DFT results

Ni<sub>3</sub>S<sub>4</sub>Tl<sub>2</sub> (space group Fmmm) by r²SCAN => shortest Ni–S bond length 2.20 Å, shortest Tl–S bond length 3.37 Å
Cr<sub>2</sub>O<sub>6</sub>SnSr (space group R3) by r2SCAN+U => convex hull distance ΔE<sub>hull</sub> 97 meV per atom, ρ<sub>calc</sub> 5.87 g/cm3, energy of formation including the spin-orbit interaction -2.373 eV per atom
CuGaMnS<sub>4</sub> (space group P4<sub>1</sub>22) by r²SCAN => B/G ratio 1.99, speed of longitudinal sound waves 5.94 km/s, transverse sound velocity 3.26 km/s, average speed of sound 3.64 km/s, Debye temperature 418 K, theoretical minimum κ<sub>L</sub> 1.0 W/mK
Fe<sub>2</sub>NbZr (space group Fm-3m) by r²SCAN => formation energy per atom 0.0 eV per atom
BBaS<sub>3</sub> (space group P1) by r2SCAN+rVV10 => shortest B–S bond length 1.68 Å, nearest-neighbour S–S distance 2.08 Å, shortest Ba–S bond length 3.14 Å
Br<sub>5</sub>LiNpTl (space group C2/c) by r2SCAN+U => depth of the other spin channel's band edge below the valence band maximum 1.15 eV, CBM offset between the two spin channels 0.53 eV
potassium hydrogen pyrosulfate (KHS<sub>2</sub>O<sub>7</sub>) (space group P2<sub>1</sub>/c) by r2SCAN shifted to the HSE06 gap => static refractive index n(0) 1.54, high-frequency dielectric constant 2.37, refractive index at a wavelength of 589 nm 1.55, birefringence Δn at long wavelengths 0.034, birefringence at 589 nm 0.035, constringence 80
AcO<sub>6</sub>PuZn (space group P312) by r²SCAN => conduction-band density-of-states effective mass 4.6 mₑ, conduction band effective density of states N<sub>c</sub> at 300 K 2.5e+20 per cm³, CB1–CB2 separation within the CBM spin channel 0.11 eV, absolute energy difference between the majority- and minority-spin conduction band edges 0.17 eV, m<sub>h</sub> 2.6 mₑ, hole density-of-states effective mass 4.4 mₑ
Cs3MnBr5 (space group I4/mcm) by r2SCAN+U+rVV10 => G 8.1 GPa, E-modulus 20.3 GPa, lateral contraction ratio ν 0.26, ρ<sub>calc</sub> 4.10 g/cm3, bulk modulus under hydrostatic loading 13.9 GPa, universal elastic anisotropy index 0.74; vs expt.: density = 3.95 g/cm³ (Cs3CoCl5 type, X-ray density, X-ray powder diffraction)
Al<sub>28</sub>Ta (space group I-43m) by r²SCAN => EFG tensor eigenvalue V<sub>zz</sub> for Ta 0.00 ×10²¹ V/m²
Cm<sub>2</sub>MoN<sub>4</sub> (space group Fddd) by r2SCAN shifted to the HSE06 gap => refractive index along the a axis at 589 nm 3.13, refractive index n<sub>b</sub> at 589 nm 3.14, n (E ∥ c, λ = 589 nm) 3.02
AuF<sub>10</sub>Nb (space group P-1) by r2SCAN+rVV10 => per-atom electron population of the occupied Au(5d) states 7.9, normalized first moment of the occupied Au 5d projected density of states about the VBM -5.15 eV, per-atom electron population of the occupied Nb(4d) states 2.2, normalized first moment of the occupied Nb 4d projected density of states about the VBM -4.15 eV, per-atom electron population of the occupied F(2p) states 5.4, normalized first moment of the occupied F 2p projected density of states about the VBM -2.54 eV
LaScSe<sub>4</sub>Y<sub>2</sub> (space group P2/m) by r²SCAN => optical dielectric constant (real part, 633 nm) -3.2, imaginary part of the relative permittivity at 633 nm 2.9
In<sub>2</sub>Pd<sub>9</sub>Sb (space group P4/mmm) by r²SCAN => G 46.9 GPa, E-modulus 128 GPa, lateral contraction ratio ν 0.37, ρ<sub>calc</sub> 11.3 g/cm3, bulk modulus under hydrostatic loading 162 GPa, universal elastic anisotropy index 1.3
O<sub>9</sub>Ta<sub>2</sub>Th<sub>2</sub> (space group C222<sub>1</sub>) by r²SCAN => per-atom electron population of the occupied Th(6d) states 1.3, normalized first moment of the occupied Th 6d projected density of states about the VBM -2.88 eV, per-atom electron population of the occupied Th(5f) states 0.6, normalized first moment of the occupied Th 5f projected density of states about the VBM -1.70 eV, per-atom electron population of the occupied Ta(5d) states 2.3, normalized first moment of the occupied Ta 5d projected density of states about the VBM -3.74 eV
AcO<sub>7</sub>Rb<sub>2</sub>Ta<sub>2</sub> (space group I4/mmm) by r²SCAN => mean atoms-in-molecules (AIM) charge on Rb 0.85 e, mean atoms-in-molecules (AIM) charge on Ac 2.28 e, mean atoms-in-molecules (AIM) charge on Ta 2.76 e, mean atoms-in-molecules (AIM) charge on O -1.36 e
Pb2GeF8 (space group C2/m) by r2SCAN shifted to the HSE06 gap => refractive index n<sub>b</sub> at 589 nm 1.64, refractive index at 589 nm in a direction 3° from the a axis 1.67, refractive index at 589 nm nearly normal to the ab plane 1.67
SrCaCdP2 (space group Cmc21) by r2SCAN+rVV10 => electron effective mass m* 0.40 mₑ
ordered Mo<sub>2</sub>In<sub>0.5</sub>Al<sub>0.5</sub>C (space group P-6m2) by r²SCAN => Mo 4d partial density of states at the Fermi level per eV per Mo atom 0.85, In 5s partial density of states at the Fermi level per eV per In atom 0.14, In 5p partial density of states at the Fermi level per eV per In atom 0.16, Al 3p partial density of states at the Fermi level per eV per Al atom 0.14, C 2p partial density of states at the Fermi level per eV per C atom 0.12
Pd<sub>5</sub>Sc<sub>4</sub>Y (space group P4/mmm) by r²SCAN => formation energy per atom -0.9 eV per atom
Co<sub>2</sub>GaTi<sub>2</sub> (space group P4/mbm) by r²SCAN => color coordinate L* 80, a* coordinate in CIELAB color space -1, CIELAB b* (+ yellow, − blue) 0.00, CIELAB chroma C* 1
HfRh<sub>5</sub>Ta<sub>2</sub> (space group Pbam) by r²SCAN => optical dielectric constant (real part, 633 nm) 7.4, imaginary part of the relative permittivity at 633 nm 29
Ag<sub>2</sub>BaLi<sub>4</sub> (space group P4<sub>2</sub>/mnm) by r²SCAN => reflectance dip wavelength 410 nm, reflectivity at the dip wavelength 45 %
InLuRh (space group Pnma) by r²SCAN => EFG tensor eigenvalue V<sub>zz</sub> for In -10.4 ×10²¹ V/m², asymmetry parameter η of the In EFG tensor 0.36, absolute value of the nuclear quadrupole coupling constant of indium 195 MHz, In NQR frequency ν<sub>NQR</sub> (highest line) 32.1 MHz
Ca<sub>2</sub>ScZn<sub>3</sub> (space group Cmmm) by r²SCAN => density of states at the Fermi level 0.57 per eV per atom
C<sub>10</sub>H<sub>11</sub>NO<sub>8</sub>Zn (space group P2<sub>1</sub>) by r2SCAN+rVV10 => hole eff. mass (2° from a) 2.0 mₑ, m*<sub>h</sub>,b 9.8 mₑ, hole eff. mass (2° from ab-plane normal) 27 mₑ
Nb<sub>5</sub>Ta<sub>2</sub>Ti<sub>5</sub> (space group C2/m) by r²SCAN => bare plasma frequency ω<sub>pl</sub> 3.00 eV, r.m.s. Fermi speed 2.13 ×10⁵ m/s, ρλ 13.2 ×10⁻¹⁶ Ω m², smallest principal plasma frequency 2.80 eV, max. plasma freq. 3.27 eV, figure of merit ρλ along the optimal transport axis 12.2 ×10⁻¹⁶ Ω m²
MgPd<sub>5</sub>Te (space group P4/mmm) by r²SCAN => ρλ along the worst axis 27.6 ×10⁻¹⁶ Ω m²
B<sub>6</sub>CaCo<sub>2</sub> (space group Immm) by r²SCAN => Ca 3d partial density of states at the Fermi level per eV per Ca atom 0.060, Co 3d partial density of states at the Fermi level per eV per Co atom 0.49, B 2p partial density of states at the Fermi level per eV per B atom 0.11
Mg<sub>2</sub>PdSi<sub>2</sub> (space group P4/mbm) by r²SCAN => color coordinate L* 77, a* coordinate in CIELAB color space -1, CIELAB b* (+ yellow, − blue) 0.00, CIELAB chroma C* 2
CaCl<sub>6</sub>CsIr (space group P312) by r2SCAN+rVV10 shifted to the HSE06 gap => photon energy at which the direct absorption coefficient reaches 1 μm⁻¹ 3.91 eV, calculated onset energy in excess of the band gap E<sub>g</sub> 0.06 eV, photon energy at which the direct absorption coefficient reaches 10 μm⁻¹ 5.66 eV, linear absorption coefficient (direct transitions, 589 nm) 0.00 per μm, photovoltaic efficiency limit of a 0.5 μm film from direct optical transitions 0.1 %
BiRuTe (space group P21/c) by r²SCAN => mean atoms-in-molecules (AIM) charge on Bi 0.32 e, mean atoms-in-molecules (AIM) charge on Ru -0.24 e, mean atoms-in-molecules (AIM) charge on Te -0.08 e